First-principles data

amorphous HfO₂ with 6.7 OH per nm² after the reaction O-H* + MoCp2H2 → O-MoH(C₅H₅)₂* + H₂, H2 adsorbed, supercell area of 1.19 nm²; HSE06-D3(BJ)//r2SCAN+rVV10 (remark: not checked against measurements; one patch of a glass that a learned potential made; the reference surface relaxed to a lower form); adsorption energy for molecular (undissociated) adsorption, negative if favourable -0.15 eV
bare TiN(100) slab, tris(cyclopentadienyl)lanthanum adsorbed, supercell area of 1.16 nm²; RPBE//r2SCAN+rVV10 (remark: not checked against measurements); adsorption energy for molecular (undissociated) adsorption, negative if favourable 0.89 eV